Li$_{3}$Zn (space group No. 166); r²SCAN; net magnetic moment μ: 0.00 μB per atom
SrGa$_{2}$Sn$_{4}$ (space group No. 6); HSE; V/N: 29.9 Å³ per atom